Task: estimate the LAK result for In2GaAs3 [I-4m2, tetragonal] (remark: doubtful: it includes the strain energy of another functional's geometry).
Answer: heat of formation -0.40 eV atom⁻¹

Q: What does PET-MAD-S 1.6 (machine-learned potential) give for Be3La2P4 [P-6m2, hexagonal]?
A: The heat of formation is -0.81 eV atom⁻¹.

Q: What does PBE give for Pt5Au3 [I4/mmm]?
A: The heat of formation is 0.06 eV atom⁻¹.

Task: estimate the r2SCAN+rVV10 result for Sn8Ge4Pb3Si [P3m1, trigonal] (remark: doubtful: it includes the strain energy of another functional's geometry).
Answer: heat of formation 0.16 eV atom⁻¹